Calculated properties

DFT (PBEsol) predicts that Ba₂CoAgC (P4/mmm) (at 1.5 gigapascals) has a lowest ω_opt(Γ) (< 0 if imaginary) of 15.41 cm⁻¹.

DFT (PBEsol) gives MgCd4S2Se3 (Imm2) (-3% biaxial strain in the (001) plane) a lowest ω_opt(Γ) (< 0 if imaginary) of 32.36 cm⁻¹.

r2SCAN+rVV10 predicts that AlSiTe₃ (P3̄1m) has a lowest ω_opt(Γ) (< 0 if imaginary) of 68.92 cm⁻¹.

SevenNet-0 (machine-learned potential) predicts that V₂NiSi₂ (Immm) has a lowest ω_opt(Γ) (< 0 if imaginary) of 89.52 cm⁻¹.

DFT (PBEsol) gives Ag₂HgSnS₂Se₂ (Fmm2) (ε_biax = +1.2% in the (001) plane) a lowest ω_opt(Γ) (< 0 if imaginary) of 19.90 cm⁻¹.

DFT (r2SCAN) predicts that KIrTe₂ (P3̄m1) has a lowest ω_opt(Γ) (< 0 if imaginary) of 93.07 cm⁻¹.

PET-OMAD-S (machine-learned potential) gives AgGeP (R3m) a lowest ω_opt(Γ) (< 0 if imaginary) of 49.05 cm⁻¹.

DFT (r2SCAN) predicts that Hg8S6SeTe (R3m) has a lowest ω_opt(Γ) (< 0 if imaginary) of 11.14 cm⁻¹.

PET-OMat-S (machine-learned potential) gives CoPdGe₄ (R3̄m) ((0001) in-plane biaxial strain of -3%, no out-of-plane cell relaxation) (remark: doubtful: it relaxed to a cell whose proportions differ from the given one's by over 8%) a lowest ω_opt(Γ) (< 0 if imaginary) of 80.09 cm⁻¹.

DFT (r2SCAN) predicts that K2Sn2PSb (P3m1) (on the lattice of Rb2Sn2PSb) has a lowest ω_opt(Γ) (< 0 if imaginary) of 30.72 cm⁻¹.

HSE06+D3 predicts that LiI (P3̄m1) (uniaxial strain ε = +0.5% along [11̄00]) has a lowest ω_opt(Γ) (< 0 if imaginary) of 44.48 cm⁻¹.

DFT (PBEsol) gives LaMg₂Ag₄ (I4/mmm) a lowest ω_opt(Γ) (< 0 if imaginary) of 72.82 cm⁻¹, a ρph(300 K) in the ab plane of 18.93 μΩ-cm, an e-ph resistivity at 300 K (I ∥ c) of 16.20 μΩ-cm, an EPC constant λ of 0.399 and an electron mean free path λ (300 K) of 7.831 nm.

PET-OMat-S (machine-learned potential) predicts that PbWO4 (I41/a) (on the lattice of CaWO4) has a lowest ω_opt(Γ) (< 0 if imaginary) of 11.68 cm⁻¹.

rVV10 gives TiS₃ (Cmcm) (ε_biax = -1.5% in the (010) plane) a lowest ω_opt(Γ) (< 0 if imaginary) of 41.40 cm⁻¹.

DFT (PBEsol) gives Mg₆SO₃Se₂ (P1) (at 3 gigapascals) a lowest ω_opt(Γ) (< 0 if imaginary) of 55.97 cm⁻¹, a mean high-frequency relative permittivity of 4.796 and a mean long-wavelength refractive index of 2.190.

Stillinger-Weber (force field) predicts that Cd₃Zn₂Se₂Te₃ (Imm2) (ε_biax = +1% in the (010) plane) has a lowest ω_opt(Γ) (< 0 if imaginary) of 43.50 cm⁻¹.